formula; space group; system; functional; remark; result
SiCl2 adsorbed on amorphous Al2O3 with 7.2 OH per nm²; -; coverage 0.90 per nm², intact; rev-vdW-DF2//r2SCAN+rVV10; "not checked against measurements; one small patch, and a learned potential made the glass; the surface is metastable, as it has a lower form; at best metastable, as a reacted form is lower in r2SCAN+rVV10; a bond of the surface opens"; adsorption energy (negative if bound) -1.61 eV
single Li atom on freestanding pristine monolayer HfSe2 in the 1T phase; -; -; r2SCAN+rVV10; this method missed its lab check; "binding energy (at its deepest site, against the free atom, positive if bound) 2.69 eV; energy relative to bulk Li (at its deepest site) -1.06 eV"
clean TiN(100); -; "reaction [C4H7O]* + MoCl5 → Cl* + [C4H7O]MoCl4* at a full inhibitor layer of butanal (bound by butanal → C4H7O* + ½ H2; 5.6 per nm²), 1.78 nm² surface unit cell, gas-phase pressure of 10 Pa"; transition-state theory on optB88-vdW//r2SCAN+rVV10; "not checked against measurements; each molecule is taken to wait as the bound ion; from a constrained structure, not a true saddle; other bonds change too; the top may be a constrained point on the way into the layer; with estimated vibrations"; log10 of the reverse rate constant in s⁻¹ (400 °C) -5.2
LaRhIn5; P4/mmm; r2SCAN structure; PBEsol; -; "product ρλ of resistivity and mean free path (constant mean free path, along a) 15.7 ×10⁻¹⁶ Ω m²; product ρλ of resistivity and mean free path (constant mean free path, along c) 22.1 ×10⁻¹⁶ Ω m²; product ρλ of resistivity and mean free path (constant mean free path, from the conductivity's mean over directions) 17.4 ×10⁻¹⁶ Ω m²"
a-InGaZnO4 cooled at a rate of 270 × 10¹² K/s; -; "O atom (bonded to 2 In, 1 Ga and 1 Zn; 3.19 Å from the defect) at an O vacancy holding one H (charge +1; as H on metal; the missing O was bonded to 2 In and 2 Zn; nearest metals Zn at 1.7 Å, Zn at 2.0 Å, In at 2.1 Å, In at 3.0 Å and In at 3.5 Å)"; HSE06 on r2SCAN geometries; "such values missed their lab check; a learned potential made the glass; the sign means little, as η is near 1"; quadrupole coupling C_Q of ¹⁷O -1.27 MHz
gadolinium-doped ZrO2, monoclinic P21/c polymorph, 6.25% cation-site substitution, 1.56% of O sites vacant as compensation; -; epitaxial constraint: polar phase (001), biaxial strain -1%, orientation of lowest energy for this phase, 1 SQS, Zr30Gd2O63; r2SCAN+rVV10; -; "density 6.029 g/cm³; effective polar phonon frequency 355 cm-1"
CH3CHCH* dissociation to CH3CCH* + H* on the RhAl(110) surface exposing both Al and Rh; -; -; harmonic transition-state theory on rev-vdW-DF2; this method missed its lab check on barriers; "log10 of the forward rate constant in s⁻¹ (200 °C) 7.4; log10 of the forward rate constant in s⁻¹ (300 °C) 8.4; log10 of the forward rate constant in s⁻¹ (400 °C) 9.1; log10 of the backward rate constant in s⁻¹ (300 °C, per site at unit coverages) 3.4"
Ir_5/β-Si3N4(10-10), NH2 density 4.5 nm⁻², NH density 4.5 nm⁻²; -; lowest-energy isomer identified, without surface reaction; PBEsol; "the same calculation in r2SCAN+rVV10 missed its lab check; an atom lies within the surface; may include a change of the surface itself; rests on an intact structure that is metastable against reacting with the surface"; "binding energy per atom against isolated adatoms (positive if bound) 1.92 eV; energy to detach one atom as an isolated adatom 2.02 eV"
gas-phase proton-transfer reaction ZnCl2 + H2O2 → Zn(OOH)Cl + HCl; -; -; r2SCAN-D4//ωB97X-D3(BJ); -; reaction enthalpy at 298 K 83.6 kJ/mol
a-InGaZnO (In:Ga:Zn = 2:2:1); -; "O atom (bonded to 2 In and 2 Ga; 2.41 Å from the defect) at interstitial H (charge -1; as H on metal; nearest metals In at 2.0 Å, Ga at 2.1 Å, In at 2.2 Å, Ga at 2.6 Å and Ga at 3.0 Å)"; r²SCAN; "not checked against measurements; a learned potential made the glass; usually not the lowest form at this charge; without the cell's charged background, about 0.2 eV higher per unit of positive charge; with the core hole its sign may differ"; "initial-state O 1s binding-energy shift (relative to its element's mean in the defect-free film) -0.09 eV; initial-state O 1s binding-energy shift (relative to the same atom without the defect) -0.22 eV"
Si(100)-(2×1), with one OH and one H on each dimer, and every OH on the same side of the row; -; Al atom (bonded to 3 C, and to O of the surface) of intact adsorbed AlMe3, coverage 0.85 per nm²; r2SCAN on r2SCAN+rVV10 geometries; at best metastable, as a reacted form is lower; "Bader charge of Al (ground state) 2.32 e; Bader charge of Al (with the core hole, counting its charge) 2.42 e; adsorbate's gain of Bader electrons with the core hole (which overstates the charge transfer) 0.14"
HfSiO4; I41/amd; Si on Hf's site, charge -1, spin 1/2, about C1 symmetry, nucleus: O with 1 Si at 1.59 Å and 1 Hf at 2.08 Å, 2.7 Å from the atom with the most spin; r2SCAN on HSE06 geometries; -; "quadrupole coupling eQVzz/h of ¹⁷O -2.53 MHz; net spin on the atom (in its Voronoi cell) 0.049 electrons"
gaseous Ti(NH2)2⁺; -; cation of: diamidotitanium; ωB97M-V//ωB97X-D3(BJ); -; ground-state spin multiplicity 2
OSG network (SiCOH) of composition Si30C10O55H30 with a third as many CH3 groups as silicon atoms; -; reaction Si-CH3 + H2O → Si-OH + CH4 of one molecule with one Si-CH3 bond, attack on Si bonded to 3 O and 1 C, cleaving one 1.83 Å bond to C that carries 3 H and 1 Si, at 109°, 112° and 113° to that bond, site chosen for low product energy; PBE0-D3(BJ) on r2SCAN+rVV10 geometries; "barely checked against measurements; the glass is a bond-switching model; probably about 0.2 eV too low, to judge by coupled cluster on molecules"; "transition-state energy (relative to the free gas and the empty glass) 1.66 eV; activation barrier (from the molecule's lowest state beside the bond) 1.60 eV"
BuSH adsorbed on amorphous SiO2 with 4.1 OH per nm²; -; coverage 0.69 per nm², intact; ωB97M-V//r2SCAN+rVV10; "the same calculation in r2SCAN+rVV10 missed its lab check; one small patch, and a learned potential made the glass; the surface is metastable, as it has a lower form"; adsorption energy (negative if bound) -0.94 eV
iridium (Ir); Fm-3m; suspended (111)-oriented film, 0.67 nm in thickness,, 3 atomic layers thick, top surface covered by an ordered hydrogen overlayer at 7.8 atoms nm⁻²; r²SCAN; -; density of states at the Fermi level (per atom of the conductor) 0.915 states/(eV atom)